DFT results

La2WO6 (C2/c) was studied in DFT-HSE06, where its calculated smallest direct band-gap energy Eg,dir equals 4.48 eV, its calculated Eg^SOC equals 4.38 eV and its calculated smallest same-k valence-to-conduction gap with SOC equals 4.45 eV.